DFT results

PET-OMat-S (machine-learned potential) run on Mo3Cr2 (P4/mmm), uniaxial [001] strain of +2.4% finished: atomic volume = 14 Å^3/atom
rev-vdW-DF2 run on CdInN (P4/nmm) finished: atomic volume = 18 Å^3/atom
DFT-r2SCAN run on Mn2Fe2Al7 (C2/m) finished: atomic volume = 14 Å^3/atom
SevenNet-l3i5 (machine-learned potential) run on Co4PtNi4 (I4/mmm), uniaxial [100] strain of -2.4% finished: atomic volume = 11 Å^3/atom
DFT-PBEsol run on AuCuS (Cmcm) finished: atomic volume = 18 Å^3/atom
MACE-MPA-0 (machine-learned potential) run on Ba3FeSn2O9 (P-3m1) finished: atomic volume = 14 Å^3/atom
SevenNet-l3i5 (machine-learned potential) run on ordered In0.5Ga0.25Al0.25N (Imm2) finished: atomic volume = 14 Å^3/atom
SOGGA run on BaAg2SiSe2Te2 (Fmm2), uniaxial [001] strain of +2% finished: atomic volume = 28 Å^3/atom